{"formula": "ZrPdSb", "sg": "Pnma", "case": "(001) surface, ending in Pd over Sb", "xc": "r²SCAN", "mean of the two principal surface stresses (tension positive) [N/m]": 1.7}
{"formula": "CoPd2Te2", "sg": "#72", "case": "(010)-oriented surface, outermost layer Te, subsurface Pd", "xc": "r²SCAN", "mean of the two principal surface stresses (tension positive) [N/m]": 1.9}
{"formula": "SrMgPd", "sg": "#62", "case": "(101)-oriented surface, outermost layer SrPd, subsurface Sr", "xc": "r²SCAN", "mean of the two principal surface stresses (tension positive) [N/m]": 0.9}
{"formula": "C5H5CoN5O3", "sg": "#2", "case": "(100)-oriented surface, outermost layer half a plane of H, subsurface half a plane of N, C, H, C, half a plane of C, H, C, N, O, C, half a plane of N, half a plane of H and N", "xc": "r2SCAN+rVV10", "mean of the two principal surface stresses (tension positive) [N/m]": 0.2}